HSE06 predicts that an O vacancy in the interface region of SiO2 on Si(001), model 3 (at a depth of 5.6 Å in amorphous SiO2 from interface 1, 2-fold coordinated by Si) (remark: one site in one model; not converged with the cell's size; this method missed its lab check) has an effective correlation energy U (charge +1) of -1.76 eV.
HSE06 band edges on the r2SCAN+rVV10 line-up predicts that a shorted capacitor of wurtzite Al0.67Sc0.33N (0001) between Ta-ended TaN(111) electrodes (8 cation planes thick, ordered alloy with zigzag chains of the rarer cation, rock-salt TaN strained to fit the film, abrupt single-domain model) (remark: this method missed its lab check; the electrode is strained by up to 5.4%; a band edge is near the Fermi level in r2SCAN+rVV10, so carriers may spill into the film) has an electron barrier (interface that the polarization points away from) of 1.14 eV, an electron barrier (interface that the polarization points toward) of 0.41 eV, a hole barrier (interface that the polarization points away from) of 2.85 eV and a hole barrier (interface that the polarization points toward) of 3.58 eV.
LAK ΔSCF on r2SCAN geometries gives an O atom (neighbours In at 2.11 Å (which has 5 O), In at 2.16 Å (6 O), In at 2.23 Å (6 O), Zn at 2.26 Å (4 O), Zn at 2.34 Å (5 O); 2.33 Å from the defect) at interstitial H (charge -1; as H on metal; nearest metals Zn at 1.7 Å, Zn at 1.7 Å, In at 2.6 Å, Zn at 2.8 Å and Zn at 3.0 Å) in amorphous In-Zn mixed oxide with a molar In-to-Zn ratio of 1:3 (remark: not checked against measurements; a learned potential made the glass; usually not the lowest form at this charge; includes a lasting rearrangement of the glass; without the cell's charged background, about 0.2 eV higher per unit of positive charge) a core-level O 1s binding-energy shift (relative to its element's mean in the defect-free film) of -0.53 eV.
B3LYP-D4/C-PCM with no outer waters gives [Al(SO4)(H2O)5]+ in water (octahedral, singlet, ligand bound by 1 sulfuryl O; ligand, in any protonation state: sulfate) a bond length from Al to the ligand's sulfuryl O of 1.842 Å, a shortest bond length from Al to water of 1.913 Å and a longest bond length from Al to water of 1.929 Å.
RPBE//rev-vdW-DF2 gives Cl12Sc7 (R-3, rhombohedral) (remark: not checked against measurements; has imaginary modes; open d shells are described poorly without a U) a formation energy of -1.68 eV/atom.
HSE06 on r2SCAN geometries predicts that a Zn atom (bonded to 4 O; 2.65 Å from the defect) at interstitial H (charge -1; as a hydroxyl; nearest metals Ga at 2.4 Å, Zn at 2.6 Å, In at 2.7 Å, Ga at 2.8 Å and In at 2.9 Å) in amorphous InGaZnO_x (In/Ga/Zn molar ratio 3/2/1) (remark: such values missed their lab check; a learned potential made the glass; it may ionize in a larger cell; metals trap two of the electrons, and in HSE06 such forms are almost never as stable as charge +1) has a quadrupole coupling C_Q of ⁶⁷Zn of 18.4 MHz.
r2SCAN+rVV10 gives the reaction Si-C + HF → Si-F + H-C of one molecule with one Si-C bond in amorphous hydrogenated silicon carbonitride (a-SiCN:H) containing 21 at.% hydrogen (Si46N32C26H28 model) (at the saddle point for one representative bond, initial d(Si–C) = 1.91 Å, attacked Si bound to 2 N + 2 C, leaving C to 1 H + 3 Si, initial angles to the bond at C = 97°, 112°, 127°) (remark: the glass is a bond-switching model) a Bader charge of the attacked Si of 2.92 e, a Bader charge of the leaving C of -1.92 e, a Bader charge of the molecule's F of -0.82 e and a Bader charge of the transferred H of 0.38 e.
rev-vdW-DF2 gives CoCp2 adsorbed on TiN(111), with a full layer of NH in the places of the next N (associative (non-dissociative) adsorption at 1.08 nm⁻²) (remark: not checked against measurements; an idealized termination) an adsorption energy (negative if bound) of -0.48 eV.
harmonic transition-state theory on rev-vdW-DF2 predicts that the reaction Ti(CH3)2(Cp)* → Ti(CH3)2* + (Cp)* on Si-terminated C54-TiSi2(111) (remark: this method missed its lab check on barriers; the surface itself rearranges; the path may rise further; only an estimate, as no saddle converged) has a log10 of the backward rate constant in s⁻¹ (300 °C, per site at unit coverages) of 6.3.
harmonic transition-state theory on r2SCAN+rVV10//rev-vdW-DF2 gives loss of a C atom from CCHCH(C)O* to the Ru(0001) surface, leaving CCHCHO* + C* (remark: the same calculation in rev-vdW-DF2 missed its lab check on barriers) a log10 of the forward rate constant in s⁻¹ (200 °C) of 6.3, a log10 of the forward rate constant in s⁻¹ (300 °C) of 7.6, a log10 of the forward rate constant in s⁻¹ (400 °C) of 8.5 and a log10 of the backward rate constant in s⁻¹ (300 °C, per site at unit coverages) of -0.6.
r2SCAN gives an O atom (bonded to 2 In, 1 Ga and 1 Zn; 2.34 Å from the defect) at an O vacancy (charge +2; the missing O was bonded to 1 In, 1 Ga and 1 Zn; nearest metals Zn at 1.7 Å, In at 2.3 Å, Ga at 2.3 Å, Ga at 3.3 Å and Zn at 3.5 Å) in amorphous InGaZnO4 of low density (4.75 g/cm³) (remark: such values missed their lab check; a learned potential made the glass) a quadrupole coupling C_Q of ¹⁷O of -4.33 MHz and a field-gradient asymmetry η of 0.31.
HSE06 predicts that a molybdenum dopant on a boron site (Mo(B)) in zinc-blende boron monoarsenide (remark: less sure for a partly filled d or f shell) has a transition level above valence band (+1/0) of 0.60 eV, a transition level below conduction band (+1/0) of 1.23 eV, a transition level above valence band (0/-1) of 1.28 eV and a transition level below conduction band (0/-1) of 0.54 eV.
PBE0-D3(BJ) predicts that gaseous La(acnac)3 (acnac: 4-methylamino-3-penten-2-onato) has a dipole moment of 1.42 D, a HOMO energy of -5.64 eV, a calculated HOMO-LUMO gap of 4.84 eV, a zero-point energy of 1201.0 kJ/mol, a standard entropy at 298 K of 839 J/(mol K) and a harmonic wavenumber of the strongest infrared band of 1579 cm-1.
DD-r2SCAN gives a vacant aluminum site (Va(Al)) in corundum (aluminum(III) oxide) (spin-polarized, total moment 2 μB at charge state -1 and 1 μB at charge state -2, not the lowest-energy structure but a metastable one at charge state -1) (remark: from an extrapolated curve; such barriers missed their lab check, and real ones can be far lower) a classical capture barrier from the configuration-coordinate curves (hole capture at charge -2) of 0.25 eV.
rev-vdW-DF2//r2SCAN+rVV10 gives the reaction Al (adatom) + Si (top layer) → Al (top layer) + Si (adatom) (an adatom's exchange into the top layer) on clean Si0.75Ge0.25(001)-(2×1) strained to Si (−1.0%) (2.36 nm² surface cell) (remark: not checked against measurements; one random arrangement of the alloy) a reaction energy of 0.30 eV.
rev-vdW-DF2//r2SCAN+rVV10 predicts that the reaction SiCl2(g) + H* → SiHCl2* (insertion in a surface bond) at a surface Sn atom next to Ge on Ge(001)-2x1:H (2.56 nm² surface cell) (remark: not checked against measurements) has an adsorption energy before reaction (negative if bound) of -0.72 eV and a reaction energy (from the separated reactants to the product) of -1.90 eV.
r2SCAN+rVV10 gives wurtzite AlN with In on 8.33% of the cation sites, with the dopants filling whole columns along c (stress-free, Al44In4N48 cell, uniform polarization reversal through the layered hexagonal structure) a mean travel of the anions relative to the cations of 1.196 Å and an effective charge of an anion over its travel of -2.97 e.
RPBE ΔSCF on r2SCAN+rVV10 geometries gives a surface Ru atom (bonded to 6 Al and 4 Ru, and to P of the adsorbate; level with the adsorbate-free surface's top heavy atom; one of 2 alike) beside reacted PCl3 (split into P (on Al and Ru) and 3 × Cl (on Al and Ru)) on clean RuAl(110) surface (θ = 1.00 nm⁻²) (remark: its lab check passed, but had no case like this; other products may be lower) a core-level Ru 3d5/2 binding-energy shift (relative to the substrate's own line) of 0.33 eV.
r2SCAN+rVV10 predicts that a free-standing Hf0.5Zr0.5O2 slab (parent phase: tetragonal P42/nmc, orientation: (112), cation layers: 8) (Miller indices referred to a 3.6 × 3.6 × 5.2 Å cell, alternating Hf and Zr planes, 4 H2O adsorbed per 37 Å² cell on each surface) (remark: not checked against measurements; it may have no barrier to the lower form; only metastable) has a spacing between cation layers 1 and 2 (counted from the surface, mean of both faces) of 1.827 Å, a spacing between cation layers 2 and 3 (counted from the surface, mean of both faces) of 1.820 Å, a spacing between cation layers 3 and 4 (counted from the surface, mean of both faces) of 1.831 Å and a spacing between cation layers 4 and 5 (counted from the surface, mean of both faces) of 1.807 Å.
r2SCAN + Kubo-Greenwood on PBEsol geometries gives randomly placed C atoms on N sites in hafnium(III) nitride (HfN) (Fm-3m, cubic) (12.0 defects per 100 lattice sites, i.e. 24% of the N sublattice, static lattice, directionally averaged) (remark: not checked against measurements) a residual resistivity of 7.8 μΩ cm and a residual resistivity per defect concentration of 0.65 μΩ cm per % of sites.
B3LYP-D4/C-PCM with no outer waters predicts that the [ZrCl4(H2O)2] species in an aqueous medium (octahedral, S = 0) has a shortest bond length from Zr to Cl of 2.406 Å, a longest bond length from Zr to Cl of 2.452 Å, a shortest bond length from Zr to water of 2.252 Å and a longest bond length from Zr to water of 2.278 Å.
optB88-vdW//r2SCAN+rVV10 predicts that the reaction O-H* + MoF6 → O-MoF5* + HF on β-Si3N4(0001) surface with OH and NH densities of 6.0 and 6.0 nm⁻², respectively (1.50 nm² supercell) (remark: r2SCAN+rVV10 missed its lab check on barriers; the slab has a lower form) has a transition-state energy (relative to the separated reactants) of 0.44 eV.
HSE06-D3//r2SCAN+rVV10 predicts that COS adsorbed on Si(100)-(2×1), with one Cl on each dimer atom (coverage 0.85 per nm², intact) (remark: not checked against measurements) has an adsorption energy (negative if bound) of -0.20 eV.
B2GP-PLYP-D3(BJ)//ωB97X-D3(BJ) gives the gas-phase dissociative ionization e⁻ + SeCl(NEtMe) → Se(NEtMe)⁺ + Cl + 2 e⁻ (remark: not checked against measurements) a thermochemical threshold energy at 0 K of 10.00 eV.